First-principles data

Q: What does PBEsol+DMFT give for tetragonal MgPd$_{5}$Ag$_{2}$ (I4/mmm)?
A: The largest lasting moment of a d shell in the paramagnet is 0.041 μB, the largest instantaneous moment of a d shell is 0.552 μB and the mass enhancement of the quasiparticles is 1.046.

Q: What does PBEsol+DMFT give for cubic manganese trifluoride (MnF$_{3}$) (Pm-3m)?
A: The largest lasting moment of a d shell in the paramagnet is 3.897 μB and the largest instantaneous moment of a d shell is 3.950 μB.

Q: What does PBEsol+DMFT give for tetragonal CoPt$_{4}$Ni$_{3}$ (I4/mmm) (at 1.5 GPa)?
A: The largest lasting moment of a d shell in the paramagnet is 1.362 μB, the largest instantaneous moment of a d shell is 1.830 μB and the mass enhancement of the quasiparticles is 2.012.

Task: estimate the PBEsol+DMFT result for Ti2Co3Al (P4/mmm) (-2.25% biaxial strain in the (001) plane, other dimensions held).
Answer: largest lasting moment of a d shell in the paramagnet 0.452 μB, largest instantaneous moment of a d shell 1.611 μB and mass enhancement of the quasiparticles 1.522

Task: estimate the PBEsol+DMFT result for rhombohedral Ti$_{3}$Cr$_{2}$C$_{2}$N$_{3}$ (R3m).
Answer: largest lasting moment of a d shell in the paramagnet 2.409 μB and largest instantaneous moment of a d shell 2.767 μB

Q: What does PBEsol+DMFT give for LiHfCoGe (F-43m)?
A: The largest lasting moment of a d shell in the paramagnet is 0.030 μB and the largest instantaneous moment of a d shell is 1.370 μB.

Q: What does PBEsol+DMFT give for hexagonal CaCo$_{5}$ (P6/mmm)?
A: The largest lasting moment of a d shell in the paramagnet is 1.077 μB, the largest instantaneous moment of a d shell is 1.655 μB and the mass enhancement of the quasiparticles is 3.105.

Task: estimate the PBEsol+DMFT result for Nb5Ta4Co (P4/mmm).
Answer: largest lasting moment of a d shell in the paramagnet 0.348 μB, largest instantaneous moment of a d shell 1.748 μB and mass enhancement of the quasiparticles 1.124